Simulation summary

compound, space group, case, functional, remark, result
Ge4SSe3, Pm, -, DFT (LDA), doubtful, electron band mass 0.25 m₀
monoclinic WBC, "P2/c, no. 13", "(2,2) superlattice", PET-OMAD-S (machine-learned potential), -, K0 358 GPa
hexagonal Ru₂BC, "P-6m2, no. 187", "(3,3) superlattice", DFT-r2SCAN, -, calculated Eg 0.00 eV
AlInSe2, P4/mmm, 1 + 1 superlattice, DFT-r2SCAN, -, K0 62 GPa